- penroseite (NiSe$_2$): Meep, on r2SCAN with the gap of HSE06 extinction ratio of the wire-grid polariser at a wavelength of 365 nm 29.9 dB, WGP transmittance at 365 nm 65 %
- tetragonal Ni$_2$B [No. 140]: Meep, on r2SCAN extinction ratio of the wire-grid polariser at a wavelength of 365 nm 23.7 dB, WGP transmittance at 365 nm 65 %
- monoclinic La$_4$Co$_2$Sn$_5$ [No. 12]: Meep, on r2SCAN extinction ratio of the wire-grid polariser at a wavelength of 365 nm 29.5 dB, WGP transmittance at 365 nm 65 %
- MgTa2S4 [P-3m1]: Meep, on r2SCAN+rVV10 with the gap of HSE06 extinction ratio of the wire-grid polariser at a wavelength of 365 nm 21.8 dB, WGP transmittance at 365 nm 69 %
- hexagonal Y$_3$RuAl$_3$Si$_2$ [No. 189]: Meep, on r2SCAN extinction ratio of the wire-grid polariser at a wavelength of 365 nm 37.8 dB, WGP transmittance at 365 nm 64 %
- tetragonal TiSb$_2$ [No. 140]: Meep, on r2SCAN extinction ratio of the wire-grid polariser at a wavelength of 365 nm 43.2 dB, WGP transmittance at 365 nm 64 %
- Ca11Au4In9 [Cmmm]: Meep, on r2SCAN extinction ratio of the wire-grid polariser at a wavelength of 365 nm 21.2 dB, WGP transmittance at 365 nm 64 %
- tetragonal Pr$_4$BiTe$_3$ [No. 139]: Meep, on r2SCAN extinction ratio of the wire-grid polariser at a wavelength of 365 nm 16.7 dB, WGP transmittance at 365 nm 70 %
- ZrFe6Ge6 [P6/mmm]: Meep, on r2SCAN extinction ratio of the wire-grid polariser at a wavelength of 365 nm 39.2 dB, WGP transmittance at 365 nm 63 %
- rhombohedral MgAg$_3$In$_3$ [No. 148]: Meep, on r2SCAN extinction ratio of the wire-grid polariser at a wavelength of 365 nm 25.6 dB, WGP transmittance at 365 nm 73 %
- tetragonal LaTcSi [No. 129]: Meep, on r2SCAN extinction ratio of the wire-grid polariser at a wavelength of 365 nm 30.4 dB, WGP transmittance at 365 nm 65 %
- tetragonal La$_5$SbTe$_4$ [No. 139]: Meep, on r2SCAN+rVV10 extinction ratio of the wire-grid polariser at a wavelength of 365 nm 13.2 dB, WGP transmittance at 365 nm 74 %
- tetragonal MgPd$_4$ [No. 87]: Meep, on r2SCAN extinction ratio of the wire-grid polariser at a wavelength of 365 nm 24.4 dB, WGP transmittance at 365 nm 66 %
- orthorhombic LiMo$_2$O$_4$ [No. 74]: Meep, on r2SCAN+U with the gap of HSE06 extinction ratio of the wire-grid polariser at a wavelength of 365 nm 2.1 dB, WGP transmittance at 365 nm 91 %
- Ca2GeV2O8 [C2/m]: Meep, on r2SCAN+U with the gap of HSE06 extinction ratio of the wire-grid polariser at a wavelength of 365 nm 2.3 dB, WGP transmittance at 365 nm 88 %
- tetragonal Ti$_6$ON$_2$ [No. 136]: Meep, on r2SCAN extinction ratio of the wire-grid polariser at a wavelength of 365 nm 25.2 dB, WGP transmittance at 365 nm 65 %
- orthorhombic Fe$_2$Rh$_5$Si [No. 55]: Meep, on r2SCAN extinction ratio of the wire-grid polariser at a wavelength of 365 nm 33.0 dB, WGP transmittance at 365 nm 69 %
- cubic TcSi [No. 198]: Meep, on r2SCAN extinction ratio of the wire-grid polariser at a wavelength of 365 nm 35.6 dB, WGP transmittance at 365 nm 64 %
- tetragonal Pd$_4$As [No. 114]: Meep, on r2SCAN extinction ratio of the wire-grid polariser at a wavelength of 365 nm 23.0 dB, WGP transmittance at 365 nm 65 %
- tetragonal YMnSi [No. 129], gap: HSE06, wavelength: 365, period: 100, width: 30, height: 150: an index that was given by hand (remark: with an index that was given by hand) extinction ratio of the wire-grid polariser at a wavelength of 365 nm 25.0 dB, WGP transmittance at 365 nm 66 %, index of refraction of the film at 365 nm 1.98, k (film, λ = 365 nm) 2.63
- tetragonal Y$_4$AgHg$_3$ [No. 139]: Meep, on r2SCAN+rVV10 extinction ratio of the wire-grid polariser at a wavelength of 365 nm 26.6 dB, WGP transmittance at 365 nm 66 %
- hexagonal Y$_3$AlN$_2$ [No. 194]: Meep, on r2SCAN extinction ratio of the wire-grid polariser at a wavelength of 365 nm 13.0 dB, WGP transmittance at 365 nm 64 %
- NdCu₄Hg [F4̄3m], gap: HSE06, wavelength: 365, period: 100, width: 30, height: 150: Meep, on PBEsol extinction ratio of the wire-grid polariser at a wavelength of 365 nm 23.5 dB, WGP transmittance at 365 nm 65 %
- monoclinic Sc$_6$As$_5$Te [No. 12]: Meep, on r2SCAN extinction ratio of the wire-grid polariser at a wavelength of 365 nm 29.7 dB, WGP transmittance at 365 nm 65 %